Computed values

1. cubic scandium magnesium oxide (Sc4Mg4O3) (space group F-43m): r²SCAN+rVV10 frequency of ⁴⁵Sc's highest NQR line 12.46 MHz
2. PbScS3 (space group R-3): r²SCAN shear modulus 22 GPa, Young's modulus 56 GPa
3. orthorhombic lithium gallium oxide (LiGaO2) (space group P2_12_12_1): r²SCAN shear modulus 48 GPa, Young's modulus 124 GPa
4. monoclinic calcium niobium oxide (CaNb2O6) (space group C2/m), (10-1)-oriented surface: r²SCAN surface energy 0.65 J/m²
5. Rb2BaHf4Ge3O16 (space group Cm), (001) surface: r²SCAN surface energy 0.76 J/m²
6. thortveitite-type Sc2Ge2O7 (space group C2/m), (111)-oriented surface: r²SCAN surface energy 1.13 J/m²
7. orthorhombic barium tin sulfide (BaSn5S6) (space group Pmn2_1), temperature: 600, bands: hse06, carriers: holes, doping: 19: r²SCAN's bands fitted to HSE06's (with spin-orbit coupling) band gap of the bands used, in HSE06 with spin-orbit coupling 1.56 eV
8. trigonal Cd1 Cl4 O2 Tm2 (space group P-3m1): r²SCAN+D4 (remark: 4f moments left out) magnetic moment 0.00 μB per atom
9. tetragonal Ag1 B2 Cu1 Se4 (space group I-4), temperature: 900, carriers: electrons, doping: 19: r²SCAN's bands with HSE06's correction to the gap (with spin-orbit coupling) calculated band gap with spin-orbit coupling 2.60 eV
10. Hf2CoRhSb2 (space group I-42d): r²SCAN shear modulus 79 GPa, Young's modulus 203 GPa
11. monoclinic C1 N4 Si2 (space group Cc): HSE calculated band gap 5.99 eV
12. L12 MgAg3: r²SCAN formation energy -0.13 eV per atom
13. InSnTaO6 (space group P312), (11-20) surface: r²SCAN ionization energy 7.75 eV
14. hexagonal titanium niobium nitride (TiNbN2) (space group P6_3/mmc): r²SCAN (remark: the magnetic order is undecided) largest atomic moment 0.23 μB, magnetisation 0.00 T, size of the spin polarisation at Fermi level 0.00 %, lead of parallel spins over the best other order -1 meV per magnetic atom
15. Fe5AlSi4 (space group P4/mmm): r²SCAN, from the Fermi surface mean plasma frequency 4.02 eV
16. B1 ZnO: Boltzmann equation in r²SCAN share of the lattice thermal conductivity that is tunnelling between modes at 300 K by the Boltzmann equation in r2SCAN 4.02 %, ratio of the best direction's lattice thermal conductivity to the worst's at 300 K by the Boltzmann equation in r2SCAN 1.00, lattice thermal conductivity in r2SCAN at 300 K in the worst direction 10.2 W/(m K), mean width of the phonons, as a share of their frequency, at 300 K by the Boltzmann equation in r2SCAN 6.25 %, mean lattice thermal conductivity at 300 K by the Boltzmann equation in r2SCAN 10.15 W/(m K); vs experiment: ZnO (wurtzite, P63mc): thermal conductivity 60 W/(m K) (300 K)